Calculations on orthorhombic Cr$_3$Au$_5$ (Cmmm) with PBEsol (remark: not the ground state) yield a density of states within about 0.2 eV of the Fermi level of 0.791 states/eV per atom, a spin polarisation near the Fermi level of 44.89 % and a largest spin moment on one atom of 3.577 μB.
With PBEsol, we obtain for orthorhombic VRuPdSi$_3$ (Pmm2) an energy of formation of -0.3 eV/atom.
With PET-OMat-S (machine-learned potential), we obtain for monoclinic In$_4$AlAs$_5$ (Cm) a volume of 28 Å³/atom.
Calculations on tetragonal Li$_4$UO$_5$ (I4/m) (biaxially strained by +0.75% in the (001) plane) with r²SCAN+rVV10+SOC yield a volume of 10 Å³/atom.
Calculations on orthorhombic Co$_2$Pd$_6$Ni (Fmmm) (+1.5% (001) biaxial strain, out-of-plane dimension fixed) with r²SCAN yield a net moment of 0.8 μB/atom.
With PET-OMat-S (machine-learned potential), we obtain for BaYCu2Pb2 (P-3m1) a bulk modulus of 46 GPa.
Calculations on gamma-InSe with r²SCAN+D3(BJ) yield a volume of 30 Å³/atom.
Calculations on monoclinic Sr$_4$MgZnSb$_4$ (Cm) (biaxially strained by -1.5% in the (001) plane) with r²SCAN yield a mean electron mass of 0.30 m_e.